Computed values

amorphous GeSe with one added Cu atom, q = +1 e, averaged over the simulation cells | PBEsol on r²SCAN geometries (remark: not checked against measurements; a learned potential made the glass) | effective migration barrier over 10 Å, measured from the lowest site 0.67 eV